Computed values

We ran r²SCAN+rVV10 on Bi₂Sn₅Y₃ [#65] and found that its stiffness coefficient c11 is 98.7 GPa, its stiffness coefficient c12 is 46.1 GPa, its stiffness coefficient c13 is 63.9 GPa, its stiffness coefficient c22 is 80.7 GPa, its stiffness coefficient c23 is 41.5 GPa and its stiffness coefficient c33 is 96.3 GPa.
We ran r²SCAN+rVV10 on ZnY₂Sb₄ [#115] and found that its stiffness coefficient c11 is 125 GPa, its stiffness coefficient c12 is 53.9 GPa, its stiffness coefficient c13 is 50.0 GPa, its stiffness coefficient c33 is 68.8 GPa, its stiffness coefficient c44 is 35.5 GPa and its stiffness coefficient c66 is 55.1 GPa.
We ran r2SCAN on NbTaB₄ [#71] and found that its stiffness coefficient c44 is 229 GPa, its stiffness coefficient c55 is 228 GPa and its stiffness coefficient c66 is 247 GPa.
When C₁₂H₁₆I₃KMnO₁₅ [#1] is calculated with r²SCAN+U+rVV10, the stiffness coefficient c11 is 38.5 GPa, the stiffness coefficient c12 is 11.2 GPa, the stiffness coefficient c13 is 14.3 GPa, the stiffness coefficient c22 is 50.5 GPa, the stiffness coefficient c23 is 20.6 GPa and the stiffness coefficient c33 is 37.4 GPa.
We ran r2SCAN on CuZr5S10 [P1] and found that its stiffness coefficient c11 is 137 GPa, its stiffness coefficient c12 is 16.9 GPa, its stiffness coefficient c13 is 26.5 GPa, its stiffness coefficient c22 is 51.4 GPa, its stiffness coefficient c23 is 35.6 GPa and its stiffness coefficient c33 is 93.5 GPa.
We ran r2SCAN on RuW₅Ta₆ [#71] and found that its stiffness coefficient c11 is 394 GPa, its stiffness coefficient c12 is 181 GPa, its stiffness coefficient c13 is 213 GPa, its stiffness coefficient c22 is 423 GPa, its stiffness coefficient c23 is 184 GPa and its stiffness coefficient c33 is 396 GPa.
When MnY₃O₆ [#36] is calculated with r²SCAN+U, the stiffness coefficient c11 is 239 GPa, the stiffness coefficient c12 is 96.1 GPa, the stiffness coefficient c13 is 90.7 GPa, the stiffness coefficient c22 is 272 GPa, the stiffness coefficient c23 is 70.0 GPa and the stiffness coefficient c33 is 322 GPa.
We ran r²SCAN+U on NiCu₂O₄ [#15] and found that its stiffness coefficient c11 is 232 GPa, its stiffness coefficient c12 is 111 GPa, its stiffness coefficient c13 is 123 GPa, its stiffness coefficient c22 is 315 GPa, its stiffness coefficient c23 is 68.0 GPa and its stiffness coefficient c33 is 202 GPa.
We ran r2SCAN on CoCaOS [#186] and found that its stiffness coefficient c11 is 140 GPa, its stiffness coefficient c12 is 59.1 GPa, its stiffness coefficient c13 is 54.2 GPa, its stiffness coefficient c33 is 100 GPa and its stiffness coefficient c44 is 38.8 GPa.
When Tc₆Rb₄S₁₃ [#15] is calculated with r2SCAN, the stiffness coefficient c44 is 4.1 GPa, the stiffness coefficient c55 is 22.6 GPa, the stiffness coefficient c66 is 16.2 GPa, the stiffness coefficient c15 is -1.6 GPa, the stiffness coefficient c25 is -4.0 GPa and the stiffness coefficient c35 is -7.5 GPa.
We ran r2SCAN on low-temperature monoclinic Na₂B₁₂H₁₂ and found that its stiffness coefficient c44 is 6.8 GPa, its stiffness coefficient c55 is 4.3 GPa, its stiffness coefficient c66 is 8.4 GPa, its stiffness coefficient c15 is -1.1 GPa, its stiffness coefficient c25 is 2.3 GPa and its stiffness coefficient c35 is 4.8 GPa.
We ran r2SCAN on AgCuZr₆ [#139] and found that its stiffness coefficient c11 is 143 GPa, its stiffness coefficient c12 is 81.8 GPa, its stiffness coefficient c13 is 88.4 GPa, its stiffness coefficient c33 is 140 GPa, its stiffness coefficient c44 is 63.2 GPa and its stiffness coefficient c66 is 62.0 GPa.
When TlCs [#70] is calculated with r2SCAN, the stiffness coefficient c11 is 18.9 GPa, the stiffness coefficient c12 is 5.8 GPa, the stiffness coefficient c13 is 3.6 GPa, the stiffness coefficient c22 is 24.2 GPa, the stiffness coefficient c23 is 5.6 GPa and the stiffness coefficient c33 is 18.8 GPa.
When Ba₂NiO₆H₆ [#14] is calculated with r²SCAN+U, the stiffness coefficient c44 is 26.8 GPa, the stiffness coefficient c55 is 34.3 GPa, the stiffness coefficient c66 is 27.2 GPa, the stiffness coefficient c15 is -3.7 GPa, the stiffness coefficient c25 is -6.2 GPa and the stiffness coefficient c35 is 5.0 GPa.
When Ir₂HfBa₃O₉ [#194] is calculated with r2SCAN, the stiffness coefficient c11 is 253 GPa, the stiffness coefficient c12 is 93.4 GPa, the stiffness coefficient c13 is 104 GPa, the stiffness coefficient c33 is 295 GPa and the stiffness coefficient c44 is 66.9 GPa.
We ran r2SCAN on NiCo₅ [#12] and found that its stiffness coefficient c11 is 343 GPa, its stiffness coefficient c12 is 179 GPa, its stiffness coefficient c13 is 102 GPa, its stiffness coefficient c22 is 284 GPa, its stiffness coefficient c23 is 177 GPa and its stiffness coefficient c33 is 336 GPa.
When ZnScY₃ [#63] is calculated with r2SCAN, the stiffness coefficient c44 is 22.9 GPa, the stiffness coefficient c55 is 35.0 GPa and the stiffness coefficient c66 is 36.8 GPa.
We ran r2SCAN on AuNiAs₂ [#164] and found that its stiffness coefficient c11 is 162 GPa, its stiffness coefficient c12 is 120 GPa, its stiffness coefficient c13 is 82.4 GPa, its stiffness coefficient c33 is 207 GPa, its stiffness coefficient c44 is 2.4 GPa and its stiffness coefficient c14 is 4.4 GPa.
When C₆H₅N₂Cl [#2] is calculated with r²SCAN+rVV10, the stiffness coefficient c45 is 1.5 GPa, the stiffness coefficient c46 is -1.4 GPa and the stiffness coefficient c56 is 0.0 GPa.
When Ag₂RhBa₄ [#12] is calculated with r2SCAN, the stiffness coefficient c46 is 0.4 GPa.
We ran r2SCAN on SrCa2Al4 [Immm] and found that its stiffness coefficient c44 is 44.7 GPa, its stiffness coefficient c55 is 27.2 GPa and its stiffness coefficient c66 is 39.6 GPa.
We ran r2SCAN on AlMg₂La [#63] and found that its stiffness coefficient c11 is 98.0 GPa, its stiffness coefficient c12 is 18.0 GPa, its stiffness coefficient c13 is 44.4 GPa, its stiffness coefficient c22 is 116 GPa, its stiffness coefficient c23 is 18.1 GPa and its stiffness coefficient c33 is 60.2 GPa.
When AgS₂O₇ [#2] is calculated with r2SCAN, the stiffness coefficient c24 is 5.7 GPa, the stiffness coefficient c25 is 2.6 GPa, the stiffness coefficient c26 is -5.0 GPa, the stiffness coefficient c34 is 6.1 GPa, the stiffness coefficient c35 is -3.1 GPa and the stiffness coefficient c36 is -8.0 GPa.
When MoScCa₂O₆ [#14] is calculated with r²SCAN+U, the stiffness coefficient c44 is 85.4 GPa, the stiffness coefficient c55 is 81.7 GPa, the stiffness coefficient c66 is 101 GPa, the stiffness coefficient c15 is 2.8 GPa, the stiffness coefficient c25 is -1.3 GPa and the stiffness coefficient c35 is -4.4 GPa.
We ran r2SCAN on CuSbS₂ [#15] and found that its stiffness coefficient c11 is 80.1 GPa, its stiffness coefficient c12 is 28.8 GPa, its stiffness coefficient c13 is 18.2 GPa, its stiffness coefficient c22 is 37.6 GPa, its stiffness coefficient c23 is 23.1 GPa and its stiffness coefficient c33 is 58.1 GPa.
We ran r2SCAN on Ti [Ibam] and found that its stiffness coefficient c44 is 51.7 GPa, its stiffness coefficient c55 is 62.4 GPa and its stiffness coefficient c66 is 42.8 GPa.
When IrRb₂Cs₂O₄ [#12] is calculated with r2SCAN, the stiffness coefficient c46 is 1.1 GPa.
We ran r²SCAN+rVV10 on C12H16CoN2O8 [Imm2] and found that its stiffness coefficient c44 is 18.5 GPa, its stiffness coefficient c55 is 6.3 GPa and its stiffness coefficient c66 is 0.4 GPa.
We ran r²SCAN+rVV10 on SnGaSr₂As [#11] and found that its stiffness coefficient c44 is 25.0 GPa, its stiffness coefficient c55 is 15.5 GPa, its stiffness coefficient c66 is 21.1 GPa, its stiffness coefficient c15 is 8.2 GPa, its stiffness coefficient c25 is -1.3 GPa and its stiffness coefficient c35 is 3.1 GPa.
We ran r2SCAN on GaLiGeO₄ [#148] and found that its stiffness coefficient c11 is 127 GPa, its stiffness coefficient c12 is 67.7 GPa, its stiffness coefficient c13 is 44.3 GPa, its stiffness coefficient c33 is 176 GPa, its stiffness coefficient c44 is 31.5 GPa and its stiffness coefficient c14 is 1.2 GPa.
When Rh₄MnCr₃ [#139] is calculated with r2SCAN, the stiffness coefficient c11 is 263 GPa, the stiffness coefficient c12 is 117 GPa, the stiffness coefficient c13 is 158 GPa, the stiffness coefficient c33 is 254 GPa, the stiffness coefficient c44 is 143 GPa and the stiffness coefficient c66 is 138 GPa.
We ran r2SCAN on In₅ZnPd₆ [#71] and found that its stiffness coefficient c44 is 54.4 GPa, its stiffness coefficient c55 is 18.1 GPa and its stiffness coefficient c66 is 58.5 GPa.